Q: What does r²SCAN give for trigonal IO6PbRh [P312]?
A: The average electron effective mass is 0.69 m₀.

Q: What does r2SCAN+rVV10 give for C13H10Cl2N2O [C2/c]?
A: The average electron effective mass is 2.40 m₀.